{"formula": "amorphous SiO2", "case": "Ta on Si's site, mean over sites, Fermi level at the valence band's top, against bcc Ta and Si", "xc": "r2SCAN meta-GGA", "remark": "the same calculation in HSE06 failed its lab check; a learned potential made the glass", "formation energy of the defect with charge +1 [eV]": -1.70, "formation energy of the defect with charge 0 [eV]": 2.08, "formation energy of the defect with charge -1 [eV]": 7.22}
{"formula": "amorphous In2O3", "case": "Zr on In's site, mean over sites, Fermi level at the valence band's top, against ω-Zr and tetragonal In", "xc": "r2SCAN meta-GGA", "remark": "the same calculation in HSE06 failed its lab check; a learned potential made the glass", "formation energy of the defect with charge +1 [eV]": -6.97}
{"formula": "amorphous SnO2", "case": "F atom occupying an O site, mean over sites, Fermi level at the valence band's top, against F2 molecules and O2 molecules", "xc": "HSE06 hybrid DFT", "remark": "this method failed its lab check; a learned potential made the glass", "formation energy of the defect with charge +1 [eV]": -3.47}
{"formula": "amorphous GeO2", "case": "interstitial N, mean over sites, Fermi level at the valence band's top, against N2 molecules", "xc": "HSE06 hybrid DFT", "remark": "this method failed its lab check; a learned potential made the glass", "formation energy of the defect with charge +1 [eV]": 1.05, "formation energy of the defect with charge 0 [eV]": 3.44, "formation energy of the defect with charge -1 [eV]": 7.32, "formation energy of the defect with charge -2 [eV]": 12.76}
{"formula": "amorphous InGaZnO4", "case": "Nb atom occupying an In site, mean over sites, Fermi level at the valence band's top, against bcc Nb and tetragonal In", "xc": "r2SCAN meta-GGA", "remark": "the same calculation in HSE06 failed its lab check; a learned potential made the glass; only 1 of 6 sites gave a value", "formation energy of the defect with charge 0 [eV]": -2.53}
{"formula": "amorphous WO3", "case": "F atom occupying an O site, mean over sites, Fermi level at the valence band's top, against F2 molecules and O2 molecules", "xc": "HSE06 hybrid DFT", "remark": "this method failed its lab check; a learned potential made the glass; the carrier often lies away from the defect", "formation energy of the defect with charge -1 [eV]": 3.09}
{"formula": "hydrogenated amorphous silicon, with 10% H", "case": "B atom occupying a Si site, mean over sites, Fermi level at the valence band's top, against α-rhombohedral B and Si", "xc": "r2SCAN meta-GGA", "remark": "the same calculation in HSE06 failed its lab check in oxides; a learned potential made the glass", "formation energy of the defect with charge 0 [eV]": 0.83, "formation energy of the defect with charge -1 [eV]": 1.15}
{"formula": "amorphous Nb2O5", "case": "F atom occupying an O site, mean over sites, Fermi level at the valence band's top, against F2 molecules and O2 molecules", "xc": "HSE06 hybrid DFT", "remark": "this method failed its lab check; a learned potential made the glass; the carrier often lies away from the defect", "formation energy of the defect with charge -1 [eV]": 3.86}
{"formula": "amorphous AlN", "case": "C interstitial defect, mean over sites, Fermi level at the valence band's top, against graphite", "xc": "r2SCAN meta-GGA", "remark": "the same calculation in HSE06 failed its lab check in oxides; a learned potential made the glass", "formation energy of the defect with charge -3 [eV]": 9.86}
{"formula": "amorphous HfO2", "case": "Os atom occupying a Hf site, mean over sites, Fermi level at the valence band's top, against hcp Os and hcp Hf", "xc": "r2SCAN meta-GGA", "remark": "the same calculation in HSE06 failed its lab check; a learned potential made the glass", "formation energy of the defect with charge +2 [eV]": 6.17, "formation energy of the defect with charge +1 [eV]": 7.25, "formation energy of the defect with charge 0 [eV]": 9.33, "formation energy of the defect with charge -1 [eV]": 12.07, "formation energy of the defect with charge -2 [eV]": 15.26}
{"formula": "amorphous Al2MgO4", "case": "Cu interstitial defect, mean over sites, Fermi level at the valence band's top, against fcc Cu", "xc": "r2SCAN meta-GGA", "remark": "the same calculation in HSE06 failed its lab check; a learned potential made the glass", "formation energy of the defect with charge +3 [eV]": -0.45, "formation energy of the defect with charge +2 [eV]": -1.18, "formation energy of the defect with charge +1 [eV]": -0.21, "formation energy of the defect with charge 0 [eV]": 3.42, "formation energy of the defect with charge -1 [eV]": 6.60}
{"formula": "amorphous Si3N4", "case": "B on Si's site, mean over sites, Fermi level at the valence band's top, against α-rhombohedral B and Si", "xc": "r2SCAN meta-GGA", "remark": "the same calculation in HSE06 failed its lab check in oxides; a learned potential made the glass", "formation energy of the defect with charge 0 [eV]": 1.60, "formation energy of the defect with charge -1 [eV]": 1.90}